compound & space group & system & functional & remark & result \\
\hline
K$_2$PbSnP$_2$ & No. 156 & - & DFT (LDA) & - & formation energy -0.36 eV/atom \\
Ga$_2$InN$_2$As & No. 156 & - & DFT-r2SCAN & doubtful & phonon-limited resistivity at 300 K 45.0 μΩ cm \\
AlSb & P63/mmc & +1% biaxial strain in the (0001) plane & DFT-PBEsol & - & strain normal to the (0001) plane -1.079 % \\
CoNi$_2$Si$_6$ & No. 164 & - & DFT-HSE06 & - & density of states within about 0.2 eV of the Fermi level 0.121 states/eV per atom \\